DFT results

Compound, System, Theory, ν̃_harm of the band's lowest-wavenumber component [cm^-1], ν̃_harm of the band's highest-wavenumber component [cm^-1]
otherwise H-covered Si(110), "band of the bend of SiH bonded to Ge and two Si (mixed with the bend of SiH bonded to three Si; 3 modes per cell) at the reacting site before the step SiH2Cl2(g) → SiHCl2* + H* (at two bonded surface atoms (bare Ge and bare Ge)), 1.3 nm² cell", r²SCAN+rVV10, 605, 652